Computed values

DFT-r2SCAN predicts that an O atom (bonded to 3 In; 3.41 Å from the defect) at an O vacancy holding one H (charge +1; as H on metal; the missing O was bonded to 4 In; nearest metals In at 2.0 Å, In at 2.1 Å, In at 2.4 Å, In at 2.4 Å and In at 3.7 Å) in amorphous form of In$_2$O$_3$ (remark: not checked against measurements; a learned potential made the glass; without the cell's charged background, about 0.2 eV higher per unit of positive charge; with the core hole its sign may differ) has an initial-state ΔBE(O 1s) vs. the O mean in the defect-free film of -0.29 eV and a ΔE$_B$(O 1s, initial state) with respect to the same site in the defect-free cell of 0.03 eV.
r2SCAN on r2SCAN+rVV10 geometries gives a Hf atom (in C6H18HfN3; bonded to 3 N, and to 2 As of the surface) of the adsorbed product of the step Hf(NMe2)4 → Hf(NMe2)3* + NMe2* on bare GaAs(110) surface (θ = 0.74 nm⁻²) (remark: the product may have lower forms) a Bader charge on Hf in the ground state of 2.18 e.
DFT-r2SCAN gives a Ga atom (bonded to 4 O; 2.63 Å from the defect) at an O vacancy holding two H (charge +2; as one H on metal and a hydroxyl; the missing O was bonded to 4 Ga; nearest metals Ga at 1.8 Å, Ga at 2.1 Å, Ga at 2.2 Å, Ga at 2.4 Å and Ga at 3.3 Å) in amorphous Ga2O3 (remark: not checked against measurements; a learned potential made the glass; without the cell's charged background, about 0.2 eV higher per unit of positive charge; with the core hole its sign may differ) an initial-state ΔBE(Ga 1s) vs. the Ga mean in the defect-free film of 0.78 eV and a ΔE$_B$(Ga 1s, initial state) with respect to the same site in the defect-free cell of 0.31 eV.
r2SCAN on r2SCAN+rVV10 geometries predicts that a surface Al atom (bonded to 3 O, and to N of the adsorbate; 0.3 Å above the adsorbate-free surface's top heavy atom; one of 2 alike) beside reacted Ta(NMe2)5 (split into C8H24N4Ta (on Al and O) and C2H6N (on Al)) on Al$_2$O$_3$(0001) (α phase, clean surface) (θ = 0.73 nm⁻²) (remark: other products may be lower) has a Bader charge on Al in the ground state of 2.46 e, an Al Bader charge (core-hole state, incl. hole charge) of 2.93 e and a spread of the Al 2p3/2 initial-state shifts across like atoms (highest minus lowest) of 0.43 eV.
DFT-r2SCAN gives an O atom (bonded to 2 In and 1 Zn at 1.98 to 2.09 Å) in amorphous In-Ga-Zn oxide (In:Ga:Zn = 4:1:1) (defect-free, quenched sample 1) (remark: such values missed their lab check; a learned potential made the glass) a nuclear quadrupole coupling constant C_Q of ¹⁷O of 6.16 MHz and an EFG asymmetry parameter η of 0.19.
ωB97X-D3(BJ) predicts that the gas-phase reaction Hf(N(CH3)2)4 + cyclo[CH2SiH2CH2SiH2] → Hf(CH2SiH2CH2SiH2N(CH3)2)(N(CH3)2)3 (second reactant: a molecular model of a carbosilane ring of two Si; surface modeled: a low-k organosilicate) (remark: another of the model's groups binds in the highest saddle, which may lie too low) has an activation entropy ΔS‡ at 298 K and 1 bar for the singlet pathway from isolated reactants of -232.9 J/(mol K) and a zero-point vibrational energy contribution to the enthalpy of activation from separated reactants along the singlet path of 15.2 kJ mol⁻¹.
HSE06-D3(BJ) on r2SCAN+rVV10 geometries gives a bilayer of α-In2Se3 (fourfold side down) on α-In2Se3 (fourfold side up) in AcBbA AbBcA stacking (under +1% biaxial strain, stacking listed bottom to top, anions in uppercase) (remark: not checked against measurements; a layer's own planes slip at some shifts, so it may keep its form only by symmetry; sensitive to the layer spacing, which this method didn't relax) an energy difference from the AcBbA BcCaB-stacked bilayer of 152.08 meV per unit cell.
r2SCAN-D4//PBE0-D3(BJ) predicts that the gas-phase reaction Ti(NMe2)3 → Ti(NMe2)2 + NMe2 (remark: not checked against measurements) has a bond dissociation energy at 298 K (as an enthalpy) of 330.2 kJ mol⁻¹.
transition-state theory on ωB97M-V//r2SCAN+rVV10 gives the reaction Ru(EtCp)(NC4H4) → RuC11H13N(H)* (in which the surface's O-H bond parts, with what it took from the surface in brackets; Ru(EtCp)(NC4H4) = (ethylcyclopentadienyl)(pyrrolyl)ruthenium) on amorphous TiO$_2$ surface with an OH density of 4.1 nm⁻² (1.46 nm² periodic slab, gas held at 10 Pa) (remark: r2SCAN+rVV10 missed its lab check on sticking probabilities; no saddle was found; one patch of a glass that a learned potential made; the product can fall back, so it assumes a further step that takes 1 s) a log10(r$_{net}$ / s⁻¹) per site at 150 °C, competing reactions neglected of -0.4, a log10(r$_{net}$ / s⁻¹) per site at 250 °C, competing reactions neglected of -0.3, a log10(r$_{net}$ / s⁻¹) per site at 350 °C, competing reactions neglected of -1.3 and a log10(r$_{net}$ / s⁻¹) per site at 450 °C, competing reactions neglected of -3.1.
CCSD(T)//ωB97X-D3(BJ) predicts that the reaction TeO$_2$Cl(g) → TeOCl(g) + O(g) (remark: not checked against measurements) has a 0 K bond dissociation energy of 2.35 eV.
DFT-r2SCAN predicts that the Na interstitial (Na$_{i}$) in hafnon (HfSiO$_4$) has a QTAIM charge of the Na atom with the defect in the +1 charge state of 0.83 e.
DFT-HSE06 gives a Sb dopant on a N site (Sb$_{N}$) in β-Si$_3$N$_4$ [P6$_3$/m] (N site, CN = 3 (Si), d$_{avg}$ = 1.74 Å, M = 1 μB (q = +1), 0 μB (q = 0)) (remark: it has rearranged away from the named sites; one charge is never the lowest (negative U)) a mass-weighted structural difference ΔQ = (Σ m$_i$ ΔR_i²)^½ between charge states +1 and 0 of 2.42 amu^½ Å and a largest atomic displacement between the +1 and 0 charge states of 0.35 Å.
ωB97M-V//ωB97X-D3(BJ) predicts that gaseous Nb(NMe2)2 (name: bis(dimethylamido)niobium) has a positive-ion energy change on relaxing from the neutral's geometry of -0.41 eV and a negative-ion energy change on relaxing from the neutral's geometry of -0.04 eV.
r2SCAN molecular dynamics predicts that one impact of a neutral 5 eV Ar atom on graphite(0001) (incident at 60° from the normal, on a line that passes 1.62 Å from C at the top and 0.99 Å from C at the top, slab at 0 K, depths below the host's highest atom, negative above it) (remark: the total energy wasn't well conserved; one trajectory, not a mean) has a kinetic energy (KE) of the substrate atoms at a simulation time of 88.4 fs of 0.54 eV, a kinetic energy (KE) of the substrate atoms at a simulation time of 104 fs of 0.58 eV, a kinetic energy (KE) of the substrate atoms at a simulation time of 119.6 fs of 0.59 eV, a kinetic energy (KE) of the substrate atoms at a simulation time of 150.7 fs of 0.47 eV, a kinetic energy (KE) of the substrate atoms at a simulation time of 166.3 fs of 0.68 eV and a kinetic energy (KE) of the substrate atoms at a simulation time of 207.9 fs of 1.00 eV.
r2SCAN+rVV10//rev-vdW-DF2 gives the decomposition of *CH$_3$C to *CH$_3$ and *C over IrSi(011) with Si termination (axis convention b < a < c) (remark: not checked against measurements) a reaction energy with each species adsorbed separately of 0.23 eV.
rev-vdW-DF2//r2SCAN+rVV10 gives the reaction O-H* + SiH4 → O-SiH3* + H2 on amorphous HfO$_2$ surface with an OH density of 6.7 nm⁻² (supercell area of 1.19 nm²) (remark: not checked against measurements; one patch of a glass that a learned potential made) a final-state energy with products adsorbed, relative to reactants at infinite separation of -0.48 eV, a reaction energy between isolated reactants and isolated products of -0.41 eV and an energy cost of desorbing the volatile by-product of 0.07 eV.
DFT-r2SCAN predicts that Si:Bi (Fd-3m, [Bi] = 3.9×10²⁰ cm⁻³, 0.781% of Si sites) (periodic charge-neutral doping, pristine r2SCAN lattice constants, SOC not included) (remark: not checked against measurements) has an E$_F$ − E$_C$ (rigid-band approximation, undoped host at the same electron concentration) of 0.163 eV and a DOS(E$_F$) of the pristine host under equivalent rigid-band electron doping of 4.4e+21 per eV per cm³.
B2GP-PLYP-D3(BJ)//ωB97X-D3(BJ) predicts that gaseous LaCl3(SMe2) (name: trichloro(dimethyl sulfide)lanthanum) (remark: not checked against measurements) has a vertical IP of 10.33 eV, an IE_ad of 8.92 eV, an electron affinity at the fixed neutral geometry of 0.25 eV, an EA_ad of 0.78 eV and a vertical detachment energy (VDE) of the anion of 1.21 eV.
B2GP-PLYP-D3(BJ)//ωB97X-D3(BJ) gives the reaction As$_2$H$_4$(g) → AsH$_2$AsH(g) + H(g) (parent molecule: diarsane) (remark: not checked against measurements) a 0 K bond dissociation energy of 2.96 eV.
r2SCAN+rVV10 gives zirconium-doped wurtzite AlN (18.8% of the cation sites) with 6.25% compensating cation vacancies (cell relaxed to zero stress, single Al$_{36}$Zr$_9$N$_{48}$ SQS, all units switched together via the layered hexagonal phase) a mean anion travel with respect to the cation sublattice of 1.031 Å and a path-averaged Z* per anion of -2.95 e.
CCSD(T)//PBE0-D3(BJ) predicts that the gas-phase reaction B(OEt)3 → B(OH)(OEt)2 + C2H4 (remark: not checked against measurements) has a 298 K reaction enthalpy of 53.8 kJ mol⁻¹.
transition-state theory on HSE06-D3(BJ)//r2SCAN+rVV10 predicts that HfCl4 adsorbed on a full inhibitor layer of acetylacetone (enol) (bound by Hacac + OH* → C5H7O2* + H2O; 2.8 per nm²) on wurtzite CoO(0001) with 5.7 bridging OH per nm² (a model of native cobalt oxide) (supercell area of 1.40 nm²) (remark: not checked against measurements; with estimated vibrations) has an Arrhenius activation energy for molecular desorption (250 °C) of 2.33 eV, a log10 of the molecular desorption rate constant in s⁻¹ at 150 °C of -9.8, a log10 of the molecular desorption rate constant in s⁻¹ at 250 °C of -4.5 and a log10 of the molecular desorption rate constant in s⁻¹ at 350 °C of -0.9.
r2SCAN+rVV10 gives a vacuum-separated ZrO$_2$ (010) slab containing 6 cation layers and constructed from the monoclinic structure (space group P21/c) (1 NH$_3$ adsorbed on each surface per 27 Å² cell) (remark: not checked against measurements; sensitive to the arrangement of H; the k-mesh can miss a band edge) an electron affinity E$_{vac}$ − E$_C$ (bulk E$_C$, avg. of both faces) of 2.52 eV.
scalar-relativistic LDA gives an isolated neutral B–Y atom pair (lowest electronic state found, classical scattering, repulsive part of the potential, vs. center-of-mass energy) (remark: not checked against measurements) a cross section for momentum transfer at an energy of 100 eV of 2.38 Å², a cross section for momentum transfer at an energy of 300 eV of 1.33 Å², a cross section for momentum transfer at an energy of 1000 eV of 0.594 Å² and a cross section for momentum transfer at an energy of 3000 eV of 0.247 Å².
PBE0-D3(BJ) predicts that gaseous PMe2(OEt) has a dipole moment of the molecule, μ of 0.38 D, an energy of the highest occupied molecular orbital of -6.40 eV, a calculated E$_{LUMO}$ − E$_{HOMO}$ of 6.29 eV, a vibrational zero-point energy of 383.7 kJ mol⁻¹, a S°(298 K) of 383 J/(mol K) and a wavenumber of the strongest IR-active mode in the harmonic approximation of 1134 cm^-1.
DFT-HSE06 gives an Al dopant on a Ti site (Al$_{Ti}$) in tetragonal SrTiO$_3$ (charge 0, spin 1/2, about C1 symmetry, nucleus: O with 2 Ti at 1.95 to 2.01 Å and 2 Sr at 2.64 to 2.65 Å, 2.72 Å from the atom with the most spin) (remark: this charge is never the stable one; some of the distortion may be the host's own) an isotropic ¹⁷O HFCC of -9.46 MHz, a ¹⁷O dipolar hyperfine coupling T (A∥ = a$_{iso}$ + 2T) of -11.4 MHz, a ¹⁷O NQCC of -1.72 MHz, an EFG asymmetry parameter η of 0.82, a N↑ − N↓ in the atom's Voronoi cell of 0.066 electrons and an integrated s spin density inside the atomic PAW sphere of 0.002 electrons.
DFT-r2SCAN gives a Ga atom (bonded to 5 O; 3.98 Å from the defect) at an O vacancy (charge 0; the missing O was bonded to 2 In and 2 Zn; nearest metals Zn at 1.6 Å, In at 1.7 Å, In at 2.4 Å, Zn at 2.4 Å and Zn at 3.7 Å) in amorphous In-Ga-Zn-O (In:Ga:Zn = 2:1:3) (remark: not checked against measurements; a learned potential made the glass; with the core hole its sign may differ) an initial-state ΔBE(Ga 1s) vs. the Ga mean in the defect-free film of -0.08 eV and a ΔE$_B$(Ga 1s, initial state) with respect to the same site in the defect-free cell of -0.12 eV.
r2SCAN+rVV10 on rescaled PBEsol geometries predicts that the step edge parallel to [0001] between (10$\bar{1}$0) terraces of Ru [P6$_3$/mmc] (monolayer-high step on the unreconstructed (6$\bar{1}$$\bar{5}$0) vicinal surface, 14.8 Å wide terraces with closely spaced top two planes, PBEsol minimum-energy edge termination with 7-fold coordinated Ru as its least coordinated atom) (remark: run without spin, though a magnetic state lies lower; such dipoles came out smaller than the few measured ones) has a step dipole moment per repeat unit (positive when it reduces the work function) of 0.231 D.
HSE06-D3(BJ)//r2SCAN+rVV10 with a ωB97M-V cluster correction gives the etch step (*Si)SiF3 + HF(g) + NH3(g) → *SiH + NH3(g) + SiF4(g) (HF breaking the last Si-Si back bond, with NH3 as the proton's relay; once the site has reacted with 2 HF) on (110) surface of silicon with every outermost atom terminated by a single hydrogen atom (in-plane cell area of 1.25 nm²) (remark: r2SCAN+rVV10 missed its lab check on barriers; may include the relief of strain in an etched pit) a backward activation energy E$_a$,b (adsorbed products as reference) of 2.69 eV.
DFT-r2SCAN predicts that a S dopant on an O site (S$_{O}$) in alpha-quartz SiO$_2$ (q = 0) (remark: such values missed their lab check) has an initial-state O 1s core-level binding energy shift relative to the pristine crystal for an atom 3.2 Å from the defect center of -0.11 eV, an initial-state O 1s core-level binding energy shift relative to the pristine crystal for an atom 3.4 Å from the defect center of -0.02 eV, an initial-state O 1s core-level binding energy shift relative to the pristine crystal for an atom 3.8 Å from the defect center of 0.09 eV and an initial-state O 1s core-level binding energy shift relative to the pristine crystal for an atom 4.9 Å from the defect center of -0.10 eV.
PBEsol ΔSCF on r2SCAN+rVV10 geometries gives a surface Co atom (bonded to 7 Si, and to Ta of the adsorbate; 0.2 Å below the adsorbate-free surface's top heavy atom) beside reacted Ta(NMe2)5 (split into C8H24N4Ta (on Co and Si) and C2H6N (on Si)) on CoSi$_2$(111) (bare, Si-Co-Si termination) (θ = 0.91 nm⁻²) (remark: its lab check passed, but had no case like this; other products may be lower) a ΔE$_B$(Co 2p3/2) relative to the substrate line of -0.04 eV.
RPBE//rev-vdW-DF2 gives the CH$_3$NC(CH$_3$)NC adsorbate on the Al/Ni-terminated NiAl(110) facet (remark: the same calculation in rev-vdW-DF2 missed its lab check) an energy of formation from CH$_4$(g), NH$_3$(g) and H$_2$(g) of 6.54 eV.